Sr2Zn3Al4Si (space group P-4m2, no. 115) was studied in DFT (LDA) (remark: doubtful: it includes the strain energy of another functional's geometry), where its energy of formation equals -0.3 eV/atom.

TiSi3C4 (space group P3m1, no. 156) was studied in DD-RSH-CAM, where its computed smallest direct gap equals 2.261 eV.

CdMnTe2 (space group Pmm2, no. 25) was studied in hybrid DFT (HSE06) (remark: not the ground state; without LO-TO splitting), where its top optical phonon equals 199 cm-1.

Within DFT (PBEsol), Zn5S3Te2 (space group C2, no. 5) is found to have a transverse speed of sound in a polycrystal of 2.429 km/s and an elastic Debye temperature of 286.9 K.